(111)-oriented fluorite-type CoSi₂ surface, 9.2-Å-thick slab by vdW-DF-cx → workfunction 5.29 eV [measured: CoSi2 (Fm-3m): work function 4.55 eV (polycrystal)]
Heusler TiAlRu₂ by r²SCAN → electronic DOS in a window of about ±0.2 eV centered on the Fermi energy 0.845 states/eV per atom, average Fermi velocity 3.459 10⁵ m/s